IrCu3Al3 (space group R3m) by PET-MAD-S 1.6 (machine-learned potential) -> elastic constant C44 63.25 GPa, Poisson's ratio from the Hill-averaged bulk and shear moduli 0.283, longitudinal wave velocity of the polycrystalline aggregate 5.204 km s⁻¹, transverse sound velocity v_t of the polycrystalline aggregate 2.865 km s⁻¹, θ_D^el 397.8 K
Pd3Tl2SeS (space group R3m) by MACE-MPA-0 (machine-learned potential) -> elastic constant C44 12.30 GPa, Poisson's ratio from the Hill-averaged bulk and shear moduli 0.340, longitudinal wave velocity of the polycrystalline aggregate 2.424 km s⁻¹, transverse sound velocity v_t of the polycrystalline aggregate 1.193 km s⁻¹, θ_D^el 142.9 K
CrPt6Ga (space group P4/mmm) by MACE-MPA-0 (machine-learned potential) -> elastic constant C44 94.31 GPa, Poisson's ratio from the Hill-averaged bulk and shear moduli 0.344, longitudinal wave velocity of the polycrystalline aggregate 4.315 km s⁻¹, transverse sound velocity v_t of the polycrystalline aggregate 2.103 km s⁻¹, θ_D^el 284.0 K
Ca5Ag4Al (space group P4/mmm) by r2SCAN -> elastic constant C44 26.06 GPa, Poisson's ratio from the Hill-averaged bulk and shear moduli 0.288, longitudinal wave velocity of the polycrystalline aggregate 3.930 km s⁻¹, transverse sound velocity v_t of the polycrystalline aggregate 2.143 km s⁻¹, θ_D^el 242.8 K
MgCoNi2B (space group P4/mmm) by r2SCAN -> elastic constant C44 74.21 GPa, Poisson's ratio from the Hill-averaged bulk and shear moduli 0.281, longitudinal wave velocity of the polycrystalline aggregate 6.767 km s⁻¹, transverse sound velocity v_t of the polycrystalline aggregate 3.732 km s⁻¹, θ_D^el 556.2 K
Co2PdNi4 (space group I4mm) by MACE-MPA-0 (machine-learned potential) -> elastic constant C44 131.7 GPa, Poisson's ratio from the Hill-averaged bulk and shear moduli 0.293, longitudinal wave velocity of the polycrystalline aggregate 6.035 km s⁻¹, transverse sound velocity v_t of the polycrystalline aggregate 3.265 km s⁻¹, θ_D^el 478.2 K
Tl2S (space group P-3m1) by LDA (remark: doubtful: it relaxed to a cell whose proportions differ from the given one's by over 8%) -> elastic constant C44 22.90 GPa, Poisson's ratio from the Hill-averaged bulk and shear moduli 0.298, longitudinal wave velocity of the polycrystalline aggregate 2.259 km s⁻¹, transverse sound velocity v_t of the polycrystalline aggregate 1.212 km s⁻¹, θ_D^el 133.3 K
LaZnAl2Ge (space group I4mm) by PET-OMAD-S (machine-learned potential) -> elastic constant C44 22.14 GPa, Poisson's ratio from the Hill-averaged bulk and shear moduli 0.346, longitudinal wave velocity of the polycrystalline aggregate 4.299 km s⁻¹, transverse sound velocity v_t of the polycrystalline aggregate 2.085 km s⁻¹, θ_D^el 259.8 K
LiNbPtZn (space group F-43m) by PBEsol -> elastic constant C44 123.5 GPa, Poisson's ratio from the Hill-averaged bulk and shear moduli 0.301, longitudinal wave velocity of the polycrystalline aggregate 5.033 km s⁻¹, transverse sound velocity v_t of the polycrystalline aggregate 2.687 km s⁻¹, θ_D^el 368.3 K
Ti2V3Mo (space group R-3m) by SevenNet-0 (machine-learned potential) (remark: doubtful: it relaxed to a cell whose proportions differ from the given one's by over 8%) -> elastic constant C44 32.91 GPa, Poisson's ratio from the Hill-averaged bulk and shear moduli 0.403, longitudinal wave velocity of the polycrystalline aggregate 5.684 km s⁻¹, transverse sound velocity v_t of the polycrystalline aggregate 2.292 km s⁻¹, θ_D^el 310.7 K
Ba2MnSO6 (space group P4/mmm) by MACE-MPA-0 (machine-learned potential) (remark: not the ground state) -> elastic constant C44 85.17 GPa, Poisson's ratio from the Hill-averaged bulk and shear moduli 0.220, longitudinal wave velocity of the polycrystalline aggregate 5.998 km s⁻¹, transverse sound velocity v_t of the polycrystalline aggregate 3.592 km s⁻¹, θ_D^el 499.8 K
Hg2SeTe (space group R3m) by PBEsol -> elastic constant C44 12.07 GPa, Poisson's ratio from the Hill-averaged bulk and shear moduli 0.363, longitudinal wave velocity of the polycrystalline aggregate 2.841 km s⁻¹, transverse sound velocity v_t of the polycrystalline aggregate 1.318 km s⁻¹, θ_D^el 139.6 K
YNb2Al4 (space group I4/mmm) by MACE-MPA-0 (machine-learned potential) -> elastic constant C44 59.72 GPa, Poisson's ratio from the Hill-averaged bulk and shear moduli 0.256, longitudinal wave velocity of the polycrystalline aggregate 6.407 km s⁻¹, transverse sound velocity v_t of the polycrystalline aggregate 3.667 km s⁻¹, θ_D^el 457.7 K
Hg3ZnS2Se2 (space group P3m1) by MACE-MPA-0 (machine-learned potential) -> elastic constant C44 11.85 GPa, Poisson's ratio from the Hill-averaged bulk and shear moduli 0.366, longitudinal wave velocity of the polycrystalline aggregate 2.989 km s⁻¹, transverse sound velocity v_t of the polycrystalline aggregate 1.374 km s⁻¹, θ_D^el 153.4 K
Co2MgSi (space group Fm-3m) by r2SCAN -> elastic constant C44 123.3 GPa, Poisson's ratio from the Hill-averaged bulk and shear moduli 0.254, longitudinal wave velocity of the polycrystalline aggregate 7.280 km s⁻¹, transverse sound velocity v_t of the polycrystalline aggregate 4.181 km s⁻¹, θ_D^el 618.0 K
Ga5InP4Sb2 (space group P3m1) by PET-OMAD-S (machine-learned potential) -> elastic constant C44 23.73 GPa, Poisson's ratio from the Hill-averaged bulk and shear moduli 0.296, H_V (empirical estimate) 4.551 GPa, longitudinal wave velocity of the polycrystalline aggregate 4.619 km s⁻¹, transverse sound velocity v_t of the polycrystalline aggregate 2.487 km s⁻¹, θ_D^el 288.2 K
BeMn2Se2Te (space group P3m1) by MACE-MPA-0 (machine-learned potential) (remark: not the ground state) -> elastic constant C44 14.33 GPa, Poisson's ratio from the Hill-averaged bulk and shear moduli 0.327, longitudinal wave velocity of the polycrystalline aggregate 4.025 km s⁻¹, transverse sound velocity v_t of the polycrystalline aggregate 2.043 km s⁻¹, θ_D^el 232.2 K
RaSrSTe (space group R3m) by PET-MAD-S 1.6+D3(BJ) (machine-learned potential) -> elastic constant C44 28.82 GPa, Poisson's ratio from the Hill-averaged bulk and shear moduli 0.300, longitudinal wave velocity of the polycrystalline aggregate 3.457 km s⁻¹, transverse sound velocity v_t of the polycrystalline aggregate 1.846 km s⁻¹, θ_D^el 186.1 K
Zn5Se4Te (space group I4/mmm) by MACE-MPA-0 (machine-learned potential) -> elastic constant C44 33.59 GPa, Poisson's ratio from the Hill-averaged bulk and shear moduli 0.278, longitudinal wave velocity of the polycrystalline aggregate 4.123 km s⁻¹, transverse sound velocity v_t of the polycrystalline aggregate 2.287 km s⁻¹, θ_D^el 278.3 K
Al3NiRh (space group P3m1) by PET-OMat-S (machine-learned potential) -> elastic constant C44 65.37 GPa, Poisson's ratio from the Hill-averaged bulk and shear moduli 0.297, longitudinal wave velocity of the polycrystalline aggregate 6.388 km s⁻¹, transverse sound velocity v_t of the polycrystalline aggregate 3.430 km s⁻¹, θ_D^el 464.8 K
Mn2N (space group P-31m) by HSE06 (remark: doubtful) -> elastic constant C44 52.41 GPa, Poisson's ratio from the Hill-averaged bulk and shear moduli 0.281, longitudinal wave velocity of the polycrystalline aggregate 6.303 km s⁻¹, transverse sound velocity v_t of the polycrystalline aggregate 3.478 km s⁻¹, θ_D^el 485.1 K
CaAl2Bi2 (space group P63/mmc), on the lattice of CaIn2Bi2 by MACE-MPA-0 (machine-learned potential) -> elastic constant C44 12.00 GPa, Poisson's ratio from the Hill-averaged bulk and shear moduli 0.238, longitudinal wave velocity of the polycrystalline aggregate 2.781 km s⁻¹, transverse sound velocity v_t of the polycrystalline aggregate 1.630 km s⁻¹, θ_D^el 163.9 K
PtCuSn6 (space group R-3), using the PtAgSn6 cell parameters by PET-OMAD-S (machine-learned potential) -> elastic constant C44 10.19 GPa, Poisson's ratio from the Hill-averaged bulk and shear moduli 0.430, longitudinal wave velocity of the polycrystalline aggregate 2.717 km s⁻¹, transverse sound velocity v_t of the polycrystalline aggregate 0.949 km s⁻¹, θ_D^el 110.7 K
MnNiN2 (space group I-42d) by PET-OMat-S (machine-learned potential) -> elastic constant C44 49.48 GPa, Poisson's ratio from the Hill-averaged bulk and shear moduli 0.408, longitudinal wave velocity of the polycrystalline aggregate 6.979 km s⁻¹, transverse sound velocity v_t of the polycrystalline aggregate 2.754 km s⁻¹, θ_D^el 432.4 K